Simulation summary

r2SCAN+rVV10 predicts that rhombohedral Mg5Se3 [R-3m] has a ρ of 3.31 g/cm³, an E_hull (compound itself excluded from the hull) of 136 meV atom⁻¹, a cohesion energy of 3.12 eV atom⁻¹ and an electronic density of states at the Fermi level N(E_F) of 0.05 per eV per atom. r²SCAN gives the (010) face of orthorhombic LaThCo4B4 [Cmmm] (non-spin-polarized) a work function φ of 2.2 eV. r²SCAN gives NiPd [P4/nmm] a cell volume per atom of 13 Å³ per atom. r2SCAN+rVV10 gives the (001) surface of Fr4Sr3CaBi4 [P4/nmm] a surface formation energy of 0.2 J/m². r2SCAN+U gives tetragonal CuBeO2 [P42/mmc] a cell volume per atom of 9 Å³ per atom. r2SCAN+rVV10 predicts that trigonal AgIn4As3 [P-3m1] has a ΔE_f of -0.1 eV atom⁻¹. r²SCAN predicts that Ca3CoO4 [Pmmm] has a ΔE_f of -2.7 eV atom⁻¹. r2SCAN+rVV10 gives orthorhombic AuSbS3 [Pbcm] a magnetic moment per atom of 0.0 Bohr magnetons per atom.